HSE predicts that the (V_{In} + Si_{In}) complex in CuAu-I ordered In0.5Ga0.5As (an ordered alloy, in its lowest form at each charge) (remark: the spin is unsure; not checked against measurements) has a (0/-1) charge transition level above the VBM at -1.5% hydrostatic volume change of 0.150 eV, a (0/-1) charge transition level above the VBM at +1.5% hydrostatic volume change of 0.226 eV, an ε(0/-1) − E_VBM at -2% biaxial (001) strain of 0.061 eV, an ε(0/-1) − E_VBM at +2% biaxial (001) strain of 0.287 eV, a CTL (0/-1) from the valence band edge at -1% strain, uniaxial loading along [100] of the tetragonal unit cell, most favourable orientation of 0.104 eV and a CTL (0/-1) from the valence band edge at +1% strain, uniaxial loading along [100] of the tetragonal unit cell, most favourable orientation of 0.176 eV.

G0W0@ωB97X-D3(BJ)//ωB97X-D3(BJ) gives gaseous InH2(NMe2) (name: (dimethylamido)dihydridoindium) (remark: not checked against measurements) an IE of occupied level 2, numbered from the top with degenerate levels merged of 10.7 eV, an IE of occupied level 3, numbered from the top with degenerate levels merged of 10.8 eV, an IE of occupied level 4, numbered from the top with degenerate levels merged of 12.9 eV, an IE of occupied level 5, numbered from the top with degenerate levels merged of 13.6 eV, an IE of occupied level 6, numbered from the top with degenerate levels merged of 13.7 eV and an IE of occupied level 7, numbered from the top with degenerate levels merged of 14.9 eV.

PBEsol on HSE06 geometries predicts that the (Sr_{Hf} + N_{O}) complex in ordered Hf0.5Zr0.5O2 (Pc, No. 7) (polar orthorhombic phase, Hf and Zr in alternate (001) planes, charge +2, spin 1/2, on the O site with 2 Hf and 1 Zr at a mean 2.11 Å, about C1 symmetry, nucleus: Zr with 6 O at 1.99 to 2.48 Å and 1 N at 2.23 Å, 2.23 Å from the atom with the most spin) has a quadrupole interaction constant eQV_zz/h for zirconium-91 of 71.5 MHz and an atomic spin population (Voronoi partitioning) of 0.022 electrons.

HSE06 ΔSCF predicts that a Si atom (bonded to 1 H at 1.47 Å, 1 O at 1.65 Å and 2 Si at 2.28 to 2.31 Å; bonded to the added O; 1.2 Å into the Si from the interface) at interstitial O (charge 0; 0.1 Å into the Si from the interface) in a stack of compressively strained SiO2/Si(001) (1.5% biaxial) (remark: atoms' shifts narrowly missed their lab check; one small model of the interface; the frozen core made Si's shifts 12% too large in test molecules) has a Si 2p core-level shift relative to the same atom in the defect-free structure of 0.90 eV.